Calculated properties

Sc2NiAl4Si2 (I4/mmm, no. 139) was studied in r²SCAN+rVV10, where its modulus of rigidity equals 70 GPa and its Young modulus equals 173 GPa.
Y5P4S (I4/m) was studied in r²SCAN+rVV10, where its modulus of rigidity equals 67 GPa and its Young modulus equals 163 GPa.